Calculated properties

* BiO4Sc [#65]: PET-OMAD-S (machine-learned potential) (remark: without LO-TO splitting) highest Γ-point phonon frequency 655 cm-1
* CGeSi [#44], +1.5% uniaxial deformation along [100]: PET-OMAD-S (machine-learned potential) (remark: without LO-TO splitting) highest Γ-point phonon frequency 671 cm-1